Computed values

W substituting for In, with H added, near the a-Al$_2$O$_3$/a-In$_3$GaZn$_2$O$_8$ interface, at a depth of 0.3 Å in amorphous In$_3$GaZn$_2$O$_8$ from interface 1 by hybrid DFT (HSE06) (remark: one site in one model; shallow levels aren't counted) -> thermodynamically stable charge state for all Fermi levels in the gap of amorphous In$_3$GaZn$_2$O$_8$ 4 e